Simulation summary

Formula & System & Functional & Remark & Result \\
\hline
the reaction MoF5* + SiH3* → MoF4* + SiH3F* on Si-terminated tetragonal MoSi2(112) & - & RPBE//rev-vdW-DF2 & this method puts whole depositions too far uphill & reaction energy (each species adsorbed separately) 0.08 eV \\
reaction IrCp(CO)* → Ir(CO)* + (Cp)* on Ir(211) & - & rev-vdW-DF2 & this method puts whole depositions too far uphill & reaction energy (each species adsorbed separately) -0.41 eV \\
surface step CHC(ads) → C2(ads) + H(ads) on CsCl-structured RuSi(110) with mixed Ru/Si termination & - & r²SCAN+rVV10//rev-vdW-DF2 & not checked against measurements & reaction energy (each species adsorbed separately) 0.96 eV \\
amorphous Al2O3 with 7.2 OH per nm² & reaction [C6H6N]* + Mo(MeCp)(CO)2(NO) → [C6H6N]Mo(MeCp)(CO)(NO)* + CO (Mo(MeCp)(CO)2(NO) = dicarbonyl(methylcyclopentadienyl)(nitrosyl)molybdenum) at a full inhibitor layer of aniline (bound by aniline + OH* → C6H6N* + H2O; 4.5 per nm²), less one molecule per cell,, 1.11 nm² cell & optB88-vdW//r²SCAN+rVV10 & not checked against measurements; one patch of a glass that a learned potential made; the slab has a lower form & reaction energy (from the separated reactants to the adsorbed products) 0.23 eV; reaction energy (from the separated reactants to the separated products) 0.37 eV \\
CH$_3$CH(CH$_3$)CH$_3$* → CH$_3$C(CH$_3$)CH$_3$* + H* on Ru(10$\bar{1}$1) & - & rev-vdW-DF2 & not checked against measurements & reaction energy (each species adsorbed separately) -0.10 eV \\
the reaction CH2CCHC(CH2)O* + O* → CH2C(O)CHCCH* + OH* on Mo(110) & - & RPBE//rev-vdW-DF2 & not checked against measurements & reaction energy (each species adsorbed separately) 0.33 eV \\
non-crystalline HfSiO$_4$ & reaction Hf-O + NH3 → Hf-NH2 + H-O of one molecule with one Hf-O bond, single typical site: bond length 2.16 Å, Hf under attack with 7 O neighbors, departing O with 3 Hf neighbors and angles to the bond of 90° and 147° & r²SCAN+rVV10 & this method missed its lab check on reaction energies; a learned potential made the glass; other bonds change too; the search is unsure in glasses with a metal; the attacked bond doesn't fully break & reaction energy (from the free gas and the empty glass, negative if favourable) 0.48 eV \\
clean stepped Si(001)-2×1 with rebonded SB steps & reaction GeCl2(g) → GeCl2* (addition to dangling bonds; the Ge atom bridges the two sites) at two neighbouring rebonded atoms at a step's foot (bare Si and bare Si), in-plane supercell area 4.73 nm² & rev-vdW-DF2//r²SCAN+rVV10 & not checked against measurements; a structure isn't fully relaxed; its electronic state is in doubt; the steps were kept buckled, though a level form with spins is lower in some methods & reaction energy (from the separated reactants to the product) -1.99 eV \\